| Formula | Space group | Functional | Result | observed |
|---|---|---|---|---|
| 1T-palladium diselenide | - | DFT (PBEsol) | theoretical density 7.63 g cm⁻³; total density of states (TDOS) at E_F 0.43 per eV per atom | PdSe2 (distorted pyrite-type orthorhombic, Pbca): density 6.77 g/cm³ |
| KP₂Rh₂ | No. 139 | DFT (PBEsol) | theoretical density 5.25 g cm⁻³; total density of states (TDOS) at E_F 0.28 per eV per atom | - |
| ClF₆NO₂ | No. 36 | r2SCAN+rVV10 | theoretical density 2.45 g cm⁻³; E_compound − E_competing phases 5 meV per atom; cohesion energy 2.35 eV atom⁻¹ | - |
| cubic potassium hexabromoplatinate(IV) | No. 225 | rev-vdW-DF2 | theoretical density 4.62 g cm⁻³; E_compound − E_competing phases 6 meV per atom | density 4.57 g/cm³ (J1_1 type, X-ray density) |
| alpha-tantalum hemicarbide | No. 164 | r2SCAN meta-GGA | theoretical density 14.99 g cm⁻³; cohesion energy 8.54 eV atom⁻¹; total density of states (TDOS) at E_F 0.21 per eV per atom | density 15.1 g/cm³ (298 K); Ta2C (hexagonal): cohesive energy 8.58 eV per atom (atomization energy from thermochemical data at 298 K) |
| BeICl | Pna21 | r2SCAN+rVV10 | theoretical density 3.53 g cm⁻³; E_compound − E_competing phases 45 meV per atom; cohesion energy 3.35 eV atom⁻¹ | - |
| BaCuSi | No. 194 | r2SCAN+rVV10 | theoretical density 5.12 g cm⁻³; E_compound − E_competing phases 75 meV per atom; cohesion energy 4.03 eV atom⁻¹; total density of states (TDOS) at E_F 0.67 per eV per atom | - |
| Br₂CdGa₂Ge₂Te₂ | No. 166 | r2SCAN+D4 | theoretical density 5.26 g cm⁻³; E_compound − E_competing phases 2 meV per atom | - |
| HfMo₄Nb | No. 99 | r2SCAN meta-GGA | theoretical density 10.81 g cm⁻³; E_compound − E_competing phases 72 meV per atom; cohesion energy 5.95 eV atom⁻¹; total density of states (TDOS) at E_F 0.68 per eV per atom | - |
| CoAsS (cobalt sulfarsenide) | No. 31 | r2SCAN meta-GGA | theoretical density 6.25 g cm⁻³; E_compound − E_competing phases -65 meV per atom; cohesion energy 4.00 eV atom⁻¹ | CoAsS (cobaltite, Pca21): density 6.33 g/cm³ (natural mineral) |
| BeLi₂S₄Si | No. 121 | r2SCAN meta-GGA | theoretical density 2.12 g cm⁻³; E_compound − E_competing phases 51 meV per atom; cohesion energy 4.10 eV atom⁻¹ | - |
| PdH (palladium hydride) | No. 186 | r2SCAN meta-GGA | theoretical density 9.97 g cm⁻³; cohesion energy 3.27 eV atom⁻¹; total density of states (TDOS) at E_F 0.231 per eV per atom | PdH (Fm-3m): cohesive energy 3.29 eV per atom |